Task: estimate the r²SCAN+rVV10 result for an unsupported w-GaN(10-10) film (P6_3mc, 6 cation layers) (double-sided adsorption, 1 H₂O per side per (2×1) cell of 33 Å²) (remark: not checked against measurements).
Answer: diagonal component of the surface stress tensor along the 6.37 Å cell edge (tension positive) 2.90 N/m, surface stress f_⊥ (perpendicular to the 6.37 Å cell edge, positive for tension) 0.72 N/m and abs. shear surface stress (along the 6.37 Å cell axis) 0.00 N/m

Q: What does transition-state theory on rev-vdW-DF2//r²SCAN+rVV10 give for H2 adsorbed on β-Si3N4(0001) with 6.0 OH and 6.0 NH per nm², carrying the product of O-H* + MoO2(acac)2 → O-MoO2(acac)* + Hacac (in-plane cell area 1.50 nm², pressure of the gas 10 Pa) (remark: not checked against measurements; the slab has a lower form)?
A: The log10 of the equilibrium fractional coverage by the intact molecule at 250 °C, ignoring reactions is -7.4.

Q: What does r2SCAN give for the β polymorph of Ga₂O₃ (C2/m) with 6.3×10²⁰ antimony atoms per cm³ in place of 1.67% of its gallium atoms (periodically repeated neutral dopants, site with 6 O neighbors and point symmetry m, r2SCAN lattice constants of the pristine host, no SOC) (remark: not checked against measurements; another form is close in energy, and other methods may prefer it; one dopant per cell can't show mixed charge states)?
A: The free carriers per dopant in the host bands is 0.00.

Q: What does LDA give for the tetragonal (P42/nmc) phase of HfO₂ doped with La on 18.8% of cation sites, with 4.69% of the O sites vacant for charge compensation (zero stress, one Hf₂₆La₆O₆₁ special quasirandom structure (SQS)) (remark: the same calculation in r2SCAN+rVV10 missed its lab check; the polar phase is strongly distorted; the tetragonal cell is distorted, and is tetragonal only on average)?
A: The energy above the polar orthorhombic phase (Pca2_1) is -48.6 meV per formula unit.

Task: estimate the r²SCAN+rVV10 result for the band of the antisymmetric C-H stretch of CH3 bonded to Si (2 modes per cell) at the reacting site after the step SiH3CH3(g) → SiH2CH3* + H* (at neighbouring atoms of two dimers in one row (bare Si and bare Ge)) on clean, 2×1-reconstructed (001) face of silicon (cell area 2.4 nm²) (remark: not checked against measurements; this method's intensities are noisy on Si and Ge, and weak ones by twofold or more; the product may have lower forms).
Answer: per-cell infrared absorption intensity for light polarized normal to the surface 3.1 km/mol

Q: What does RPBE//r²SCAN+rVV10 give for the reaction In* + PMe3(g) → In(PMe3)* at a top In atom (originally bonded to 3 O and 3 F) on fluorinated bixbyite In2O3(111), with 3.4 F per nm² (1.78 nm² cell) (remark: not checked against measurements; a state may be metastable)?
A: The ligand uptake energy (negative = exothermic) is -0.15 eV.

Q: What does binary-encounter-Bethe (BEB) theory on Hartree-Fock orbitals with an ωB97M-V threshold give for gaseous CH4 (name: methane)?
A: The σ_max (total electron-impact ionization) is 3.57 Å².

Q: What does r2SCAN give for an N dangling bond (backed by three Ga) with added H near the interface of SiO2 on the polar faces of GaN (in the GaN, 1.1 Å away from interface 2 with SiO₂, nitrogen face (000-1)) (remark: one site in one model; a lower structure may be missing; not checked against measurements)?
A: The E_bind of H (isolated-atom reference, positive = stable against loss of the atom), same charge 0 with and without the atom is 4.94 eV, the H BE w.r.t. isolated atom (Fermi level at GaN VB maximum, positive = bound) is 4.94 eV, the hydrogen binding energy referenced to the isolated atom (Fermi energy at the center of the GaN bandgap, positive if favorable) is 4.84 eV and the BE w.r.t. free H atom (positive = bound, E_F at GaN CB edge) is 3.66 eV.